Calculated properties

Calculations on Bi at the Pb position (4-fold site) in hexagonal Pb7F12Br2 in #174 (on 1 of 14 sublattice sites) with PET-MAD-S 1.6 (machine-learned potential) (remark: doubtful: the cell's symmetry or starting geometry may have kept it from a lower structure) yield a ΔE_sub of 1.61 eV.